Simulation summary

crystal	system	functional	remark	mean Born effective charge Z*_aa of Ti [e]	mean Ti BEC along b [e]	mean cc component of the Born effective charge tensor of Ti [e]	mean Born effective charge Z*_aa of Er [e]	mean Er BEC along b [e]	mean cc component of the Born effective charge tensor of Er [e]
rutile-phase TiO₂ containing 1 Er and 1 Ta in place of Ti atoms per 16 formula units	lowest-energy arrangement identified, zero stress, space group Cm (No. 8), axes of the ideal rutile cell with a ≤ b	PBEsol on r2SCAN+rVV10 geometries	not checked against measurements; the rutile cell can't hold a distortion that may lower it	6.14	6.14	7.40	4.48	4.48	5.00